{"compound": "RbSrPO4", "space_group": "Pnma", "system": "hole carriers", "method": "r2SCAN+SOC", "Seebeck coefficient at 600 K (doping 1e+18 per cm³) [μV/K]": 793, "Seebeck coefficient at 600 K (doping 1e+19 per cm³) [μV/K]": 595, "Seebeck coefficient at 600 K (doping 1e+20 per cm³) [μV/K]": 398, "Seebeck coefficient at 600 K (doping 1e+21 per cm³) [μV/K]": 210}
{"compound": "ErBi2O4Br", "space_group": "P4/mmm", "system": "holes", "method": "HSE06", "Seebeck coefficient at 600 K (doping 1e+18 per cm³) [μV/K]": 662, "Seebeck coefficient at 600 K (doping 1e+19 per cm³) [μV/K]": 464, "Seebeck coefficient at 600 K (doping 1e+20 per cm³) [μV/K]": 272, "Seebeck coefficient at 600 K (doping 1e+21 per cm³) [μV/K]": 118}